Computed values

Formula  Functional  Remark  ETS − E_min, with min the local minimum just before the transition state [eV]  Intrinsic reverse barrier from the local minimum adjoining the transition state on the product side [eV]
reaction HfH(NH2)(Cp)* → HfH(Cp)* + NH2* on HfN(100)  non-spin-polarized r2SCAN+rVV10//rev-vdW-DF2  the same calculation in rev-vdW-DF2 missed its lab check; these minima needn't be the lowest  1.296  0.397
the reaction MoBr4* → MoBr3* + Br* on β-Mo2N(001)  non-spin-polarized r2SCAN+rVV10//rev-vdW-DF2  the same calculation in rev-vdW-DF2 missed its lab check; these minima needn't be the lowest  0.054  0.348
the reaction CH2CCCCH2* → CH2CC* + CH2C* on ScSi(010)  non-spin-polarized r2SCAN+rVV10//rev-vdW-DF2  the same calculation in rev-vdW-DF2 missed its lab check; these minima needn't be the lowest  1.167  0.737
the reaction Ti(CH3)2(Cp)* → Ti(CH3)(Cp)* + CH3* on C54-TiSi2(131)  non-spin-polarized r2SCAN+rVV10//rev-vdW-DF2 in VASP  the same calculation in rev-vdW-DF2 missed its lab check; these minima needn't be the lowest  0.038  0.176
SiClCH₃* dissociation into CH₃* and SiCl* on the HfSi(210) surface  non-spin-polarized r2SCAN+rVV10//rev-vdW-DF2  the same calculation in rev-vdW-DF2 missed its lab check; these minima needn't be the lowest  1.127  0.148